DFT results

| formula | space group | system | theory | remark | result |
|---|---|---|---|---|---|
| D019 Al<sub>3</sub>Y | P6<sub>3</sub>/mmc, No. 194 | (11-20) single crystal, in-plane transport perpendicular to [0001], fully diffuse surface scattering (p = 0) | r²SCAN + a Boltzmann size-effect model | not checked against measurements; its bulk resistivity comes from a calculation that missed its lab check | thin-film resistivity at 295 K (5 nm thick) 50.9 μΩ cm; thin-film resistivity at 295 K (10 nm thick) 36.8 μΩ cm; thin-film resistivity at 295 K (20 nm thick) 29.4 μΩ cm |
| the reaction Co(Cp)* → Co(cyclo[CCHCHCHCH])* + H* on Co(0001) | - | - | harmonic transition-state theory on RPBE//rev-vdW-DF2 | - | log10 of the forward rate constant in s⁻¹ (200 °C) -2.0; log10 of the forward rate constant in s⁻¹ (300 °C) 0.6; log10 of the forward rate constant in s⁻¹ (400 °C) 2.5; log10 of the backward rate constant in s⁻¹ (300 °C, per site at unit coverages) 7.5 |
| V_O in a-In-Ga-Zn-O (In:Ga:Zn = 2:1:2) | - | sample #4, 161 atoms | HISS + transition-state theory with r²SCAN prefactors | a learned potential made the glass; not checked against measurements; corrected for the glass's own relaxation | log10 of the defect's diffusivity in cm²/s (at 100 °C, Fermi level at the conduction band minimum, with trapping at charge 0) -25.6; log10 of the defect's diffusivity in cm²/s (at 200 °C, Fermi level at the conduction band minimum, with trapping at charge 0) -20.4; log10 of the defect's diffusivity in cm²/s (at 300 °C, Fermi level at the conduction band minimum, with trapping at charge 0) -17.0; log10 of the defect's diffusivity in cm²/s (at 400 °C, Fermi level at the conduction band minimum, with trapping at charge 0) -14.6 |
| gas-phase dissociative ionization e⁻ + SiH2(NHMe2) → SiH(NHMe2)⁺ + H + 2 e⁻ | - | - | CCSD(T)//ωB97X-D3(BJ) | not checked against measurements | thermochemical threshold energy at 0 K 9.35 eV |
| Ba<sub>5</sub>Al<sub>5</sub>Pb | P-6m2, No. 187 | structure optimized with r2SCAN | LAK | - | mean Fermi velocity 5.18 ×10⁵ m/s |
| gas-phase ion-pair formation e⁻ + Cu(OMe)2 → Cu(OMe)⁻ + OCH3⁺ (rearranged) + e⁻ | - | - | B2GP-PLYP-D3(BJ)//ωB97X-D3(BJ) | not checked against measurements; the double hybrid and the other functionals disagree | thermochemical threshold energy at 0 K 7.98 eV |
| formation of [AsO<sub>2</sub>(HO<sub>2</sub>)<sub>2</sub>(OH)]²⁻ and H⁺ from [AsO<sub>2</sub>(HO<sub>2</sub>)<sub>2</sub>]⁻ and H<sub>2</sub>O in water | - | ligand, in any protonation state: peroxide | PBE0-D3(BJ)/SMD//B3LYP-D4 with 12 explicit outer waters | the same calculation in ωB97M-V/SMD missed its lab check; the method's mean absolute error on like measurements is 2.2 log units; a structure keeps a stray imaginary mode | pKa at 25 °C 9.9 |
| carbon–potassium neutral-atom pair in isolation | - | ΔE = E<sub>pair</sub> − ΣE_atom, lowest electronic state identified | scalar-relativistic MP2 | not checked against measurements | interaction energy (0.1 Å apart) 8559.1 eV; interaction energy (0.125 Å apart) 6024.8 eV; interaction energy (0.15 Å apart) 4465.3 eV; interaction energy (0.2 Å apart) 2683.7 eV; interaction energy (0.25 Å apart) 1714.8 eV; interaction energy (0.3 Å apart) 1141.8 eV |
| O at the symmetric tilt GB in hcp Ru with boundary plane (20-21) and tilt axis [1-210] | - | boundary loaded with 1.39 solute atoms per nm² | GGA-PBEsol | the same calculation in r2SCAN missed its lab check | segregation energy from its most stable site in bulk Ru (negative if bound) (most stable site) -1.30 eV |
| regular Si-Si bond with added H and OH near the interface of nitrided SiO2 on Si(001) | - | Si side of interface 1, d = 1.2 Å | r²SCAN | one site in one model; this method missed its lab check | Si-H bond length (charge state 0) 1.520 Å; harmonic Si-H stretch wavenumber (charge state 0) 1954 cm-1; anharmonic Si-H stretch wavenumber (charge state 0) 1884 cm-1; harmonic Si-D stretch wavenumber (charge state 0) 1406 cm-1; anharmonic Si-D stretch wavenumber (charge state 0) 1368 cm-1 |
| a-SiO<sub>2</sub> with a surface OH coverage of 4.1 per nm² | - | reaction O-H* + HfCl4 → O-HfCl3* + HCl at a full inhibitor layer of pivalic acid (bound by tBuCOOH + OH* → C5H9O2* + H2O; 2.8 per nm²), supercell area 1.45 nm², p<sub>gas</sub> = 10 Pa | transition-state theory on rev-vdW-DF2//r²SCAN+rVV10 | not checked against measurements; one patch of a glass that a learned potential made; the slab has a lower form; with estimated vibrations | log10 of the net rate per site in s⁻¹, ignoring competing reactions (150 °C) 2.3; log10 of the net rate per site in s⁻¹, ignoring competing reactions (250 °C) 1.7; log10 of the net rate per site in s⁻¹, ignoring competing reactions (350 °C) 1.3 |
| C<sub>2</sub>H<sub>4</sub>* dissociation to CH<sub>2</sub>CH* + H* at the (211) surface of rhodium | - | - | rev-vdW-DF2 | this method missed its lab check | activation barrier from the adsorbed reactant 0.44 eV; energy of the transition state relative to the gas-phase reactant -1.19 eV |
| gas-phase reaction [InH2(SH)]2 → 2 InH2(SH) | - | - | CCSD(T)//PBE0-D3(BJ) | not checked against measurements | dissociation enthalpy at 298 K 138.1 kJ/mol |
| SiO<sub>2</sub>/Si<sub>0.75</sub>Ge<sub>0.25</sub>(001) strained to Si | - | Si dangling bond (backed by two Si and one Ge, a model of the Pb1 centre) near the interface, 1.0 Å into the Si0.75Ge0.25 from interface 1, total charge 0, reaction: Si• + HF → Si-F + H | HISS | one path at one site in one model; a route with other bond changes is lower; an end point may not be fully relaxed; more than one step, with one saddle converged; the path dips below its start; not checked against measurements | forward barrier 2.10 eV |
| monoclinic ZrO<sub>2</sub> | - | oxygen-vacancy-assisted migration of oxygen-site carbon, path: the lowest for long-range travel along one line, charge 0 | HSE | not checked against measurements | migration barrier 2.56 eV; migration volume (positive if pressure raises the barrier) 10.5 Å³; slope of the migration barrier with tensile biaxial strain in the (001) plane 99 meV/%; slope of the migration barrier with tensile strain under uniaxial stress along [100] -202 meV/% |
| the gas-phase reaction Ge(OEt)4 → GeH(OEt)3 + MeCHO | - | - | ωB97M(2)//PBE0-D3(BJ) | not checked against measurements | reaction enthalpy at 298 K 109.3 kJ/mol |
| an interstitial O2 molecule in amorphous In-Ga-Zn oxide (In:Ga:Zn = 1:1:4) | - | at a site beside a void where it rests at charge 0 as a triplet O2 molecule, with O bonded to Zn at 2.48 Å, and O bonded to no metal | HSE06 (relaxed in HSE06) | a learned potential made the glass; not checked against measurements, and a related check on crystals missed; one site in one model | transition level below conduction band (0/-2) 0.57 eV; transition level below conduction band (0/-1) 0.66 eV; transition level below conduction band (-1/-2) 0.47 eV |
| Ni substituting for one Al atom in the outermost atomic layer of Al-terminated Al<sub>3</sub>Ti(110) | - | - | rev-vdW-DF2 | - | height of Ni above the clean surface's top atoms -0.25 Å; displacement of Ni from the lattice site 0.25 Å; distance from Ni to the nearest Al 2.39 Å; distance from Ni to the nearest Ti 2.73 Å; Bader charge of Ni -1.33 e; largest displacement of a host atom 0.14 Å |
| gas-phase reaction Hf(NEtMe)(OMe)3 → Hf(NEtMe)(OMe)2 + OMe | - | - | a collision-limit estimate on ωB97M-V//PBE0-D3(BJ) | not checked against measurements | log10 of an upper bound on the high-pressure rate constant in s⁻¹ (200 °C) -34.7; log10 of an upper bound on the high-pressure rate constant in s⁻¹ (300 °C) -25.3; log10 of an upper bound on the high-pressure rate constant in s⁻¹ (400 °C) -18.7 |
| graphite(0001) | - | one impact of a neutral 42 eV Ar atom, incident along the normal, aimed at a point 0.1 Å from the highest C atom, on a line that passes 0.10 Å from C at the top and 1.36 Å from C at the top, slab at 0 K, at the moment of the greatest force on the projectile | r²SCAN+rVV10 on r²SCAN geometries | not checked against measurements; one trajectory, not a mean | potential energy (relative to the slab at rest and the projectile far away) 20.06 eV |
| dissociative electron ionisation of an isolated BeCl<sub>2</sub> molecule into BeCl⁺, atomic chlorine and 2 outgoing electrons | - | - | PBE0-D3(BJ)//ωB97X-D3(BJ) | not checked against measurements | thermochemical threshold energy at 0 K 14.22 eV |
| HCl* → Cl* + H* on Al-terminated θ-CuAl<sub>2</sub>(001) | - | - | rev-vdW-DF2 | - | Cl-H distance in the transition state (breaking bond) 1.43 Å; magnitude of the transition state's imaginary frequency (rigid slab) 140 cm-1; net Bader charge on the adsorbate in the transition state -0.33 e; zero-point correction to the forward barrier -0.05 eV |
| pristine W(110) | - | reaction MoCl5 → MoCl5* (between the inhibitors) at a full inhibitor layer of C6H6 (bound by C6H6 → C6H5* + ½ H2; 2.7 per nm²), A = 1.48 nm² per cell | optB88-vdW//r²SCAN+rVV10 | not checked against measurements; the inhibitors move aside, over an unknown barrier | reaction energy (from the separated reactants to the adsorbed products) -1.76 eV |
| aqueous equilibrium [MoO3(H3SiO4)]⁻ + H4SiO4 ⇌ [MoO2(H3SiO4)2(OH)]⁻ | - | ligand, in any protonation state: silicate | LC-ωPBE-D3(BJ)/SMD//B3LYP-D4 with no outer waters | not checked against measurements, and ωB97M-V/SMD's mean absolute error on binding constants is 8.1 log units | log10 of the equilibrium constant at 25 °C -5.9 |
| gas-phase dissociation TeEtCl⁺ → TeCl + C2H5⁺ | - | - | ωB97M-V//ωB97X-D3(BJ) | not checked against measurements | dissociation energy at 0 K 1.94 eV |
| wurtzite AlN with 4.17% B on the cation sublattice | - | (0001) film, -3% biaxial strain, one Al<sub>46</sub>B<sub>2</sub>N<sub>48</sub> SQS | r²SCAN | not checked against measurements | longitudinal sound speed along c at open circuit 11.90 km/s |
| a-Al<sub>2</sub>O<sub>3</sub> with a surface OH coverage of 7.2 per nm² | - | reaction O-H* + MoO2Cl2 → O-MoO2Cl* + HCl at a full inhibitor layer of benzotriazole (bound by benzotriazole + OH* → C6H4N3* + H2O; 3.6 per nm²), supercell area 1.11 nm², p<sub>gas</sub> = 10 Pa | transition-state theory on ωB97M-V//r²SCAN+rVV10 | not checked against measurements; one patch of a glass that a learned potential made; the slab has a lower form; with estimated vibrations | log10 of the net rate per site in s⁻¹, ignoring competing reactions (250 °C) -9.9; log10 of the net rate per site in s⁻¹, ignoring competing reactions (400 °C) -8.0; log10 of the net rate per site in s⁻¹, ignoring competing reactions (550 °C) -6.7 |
| the aqueous equilibrium [Ce(C6H4O2)(H2O)6]⁺ ⇌ [Ce(C6H4O2)(OH)(H2O)4] + H2O + H⁺ | - | ligand, in any protonation state: catecholate | PBE0-D3(BJ)/SMD//B3LYP-D4 with 12 explicit outer waters | the same calculation in ωB97M-V/SMD missed its lab check; the method's mean absolute error on like measurements is 2.2 log units | pKa at 25 °C 10.1 |
| bare TiN(100) slab | - | reaction RuO4 → RuO4* (between the inhibitors) at a full inhibitor layer of acetylacetone (enol) (bound by Hacac → C5H7O2* + ½ H2; 3.4 per nm²), supercell area 1.78 nm², p<sub>gas</sub> = 10 Pa | transition-state theory on optB88-vdW//r²SCAN+rVV10 | not checked against measurements; each molecule is taken to wait as the bound ion; from a constrained structure, not a true saddle; other bonds change too; the top may be a constrained point on the way into the layer; with estimated vibrations | log10 of the reverse rate constant in s⁻¹ (250 °C) -9.8 |
| a-InGaZnO (In:Ga:Zn = 3:2:1) | - | In atom (neighbours O at 2.03, 2.06, 2.14 and 2.17 Å; nearest metal In at 3.16 Å; 2.7 Å from the defect) at an O vacancy (charge +1; the missing O was bonded to 2 In, 1 Ga and 1 Zn; nearest metals Ga at 2.0 Å, Zn at 2.5 Å, In at 2.7 Å, In at 3.1 Å and In at 3.6 Å) | HSE06 on r²SCAN geometries | not checked against measurements; a learned potential made the glass; it may ionize in a larger cell; this method's Ga and In couplings were 30 to 70% too small in two measured radicals; the isotropic part lacks core polarization; this form is never the stable one in HSE06 | isotropic ¹¹⁵In hyperfine coupling 141 MHz; principal ¹¹⁵In hyperfine value (smallest in size) 136 MHz; principal ¹¹⁵In hyperfine value (middle in size) 136 MHz; principal ¹¹⁵In hyperfine value (largest in size) 151 MHz |
| short-circuited W(110)/Hf<sub>0.5</sub>Zr<sub>0.5</sub>O<sub>2</sub>(001)/W(110) capacitor with a polar Pca2_1 film | - | 8 cation planes thick, ordered alloy, bcc W strained to fit the film, abrupt single-domain model, polarization counted from cubic fluorite, with 1/6 O removed for each outermost cation at its top interface | TASK on r²SCAN+rVV10 geometries | not checked against measurements | difference between the polarities in the two interfaces' mean electron barrier (polarized up minus down) -0.06 eV |
| splitting of a free RhH(CO) molecule into neutral Rh(CO) and H fragments | - | - | PBE0-D3(BJ)//ωB97X-D3(BJ) | not checked against measurements | bond dissociation energy at 0 K 2.70 eV |